Simulation summary

DFT-r2SCAN run on Ni4Ir3 (I4/mmm) finished: calculated E_gap = 0.00 eV
DFT-HSE06 run on molybdenyl nitrate (P21/c) finished: calculated E_gap = 4.32 eV